First-principles data

According to DFT-HSE06, Pd8AuIn2 (C2/m) has a density of states within about 0.4 eV of the Fermi level of 0.332 states/eV per atom.